DFT results

r2SCAN+rVV10 shifted to the HSE06 gap predicts that MnFeTe2 [#115] has a refractive index at 589 nm (across c) of 4.03 and a refractive index at 589 nm (along c) of 3.19. r2SCAN+rVV10 shifted to the HSE06 gap gives S [#5] a refractive index at 589 nm (along b) of 2.13, a refractive index at 589 nm (perpendicular to the bc plane) of 2.19 and a refractive index at 589 nm (along c) of 2.92. When S (orthorhombic, Fddd) is measured, the refractive index is 2.04 (at 589 nm, anisotropic crystal). When S (α, orthorhombic, Fddd) is measured, the refractive index is 2.0377 (at 589 nm, orthorhombic). r2SCAN+rVV10 shifted to the HSE06 gap predicts that C12H14N2NiO8 [#2] has a refractive index at 589 nm (nearly perpendicular to the bc plane) of 1.52, a refractive index at 589 nm (at 44° from b) of 1.84 and a refractive index at 589 nm (at 34° from c) of 2.03. r2SCAN shifted to the HSE06 gap predicts that K6TcF12 [#2] has a refractive index at 589 nm (at 28° from b) of 1.27, a refractive index at 589 nm (at 20° from c) of 1.41 and a refractive index at 589 nm (at 22° from a) of 1.48. r2SCAN shifted to the HSE06 gap predicts that CaZrGeO5 [#15] has a refractive index at 589 nm (nearly perpendicular to the bc plane) of 1.84, a refractive index at 589 nm (along b) of 1.87 and a refractive index at 589 nm (at 4° from c) of 1.90. r2SCAN shifted to the HSE06 gap predicts that RbGdO2 [#166] has a refractive index at 589 nm (across c) of 1.92 and a refractive index at 589 nm (along c) of 1.84. r2SCAN shifted to the HSE06 gap + spin-orbit coupling gives KTaI3Cl3 [#160] a refractive index at 589 nm (across c) of 2.63 and a refractive index at 589 nm (along c) of 2.38. r2SCAN+rVV10 shifted to the HSE06 gap predicts that minyulite (KAl2(PO4)2F·4H2O) has a refractive index at 589 nm (along a) of 1.54, a refractive index at 589 nm (along b) of 1.54 and a refractive index at 589 nm (along c) of 1.53. When it is measured, the refractive index is 1.533 (orthorhombic, at 589 nm, greatest principal value). r2SCAN shifted to the HSE06 gap gives TlPt(SO4)2 [#12] a refractive index at 589 nm (at 31° from a) of 1.88, a refractive index at 589 nm (along b) of 1.92 and a refractive index at 589 nm (at 28° from c) of 1.93. r2SCAN shifted to the HSE06 gap predicts that KPdCl2F [#123] has a refractive index at 589 nm (across c) of 3.84 and a refractive index at 589 nm (along c) of 2.56. r2SCAN+rVV10 shifted to the HSE06 gap predicts that Tl3Mg2USe6 [#12] has a refractive index at 589 nm (along b) of 3.32, a refractive index at 589 nm (along a) of 3.35 and a refractive index at 589 nm (perpendicular to the ab plane) of 3.73. r2SCAN+rVV10 shifted to the HSE06 gap gives C7H14Ag2N4S2 [#2] a refractive index at 589 nm (at 22° from c) of 1.74, a refractive index at 589 nm (at 12° from b) of 1.75 and a refractive index at 589 nm (at 21° from a) of 2.05.